Calculated properties

monoclinic hafnium oxide, oxygen-site tellurium, O site with Hf coordination number 4 and average bond distance 2.20 Å, supercell moment 1 μB for charge +5, 0 μB for charge +4, metastable atomic arrangement for charge +5 / DFT-r2SCAN (remark: it has rearranged away from the named sites; one charge is never the lowest (negative U); an unsure charge correction) / mass-weighted atomic displacement between the relaxed +5 and +4 charge states 3.23 amu^½ Å / largest shift in atomic position between the relaxed +5 and +4 charge states 0.18 Å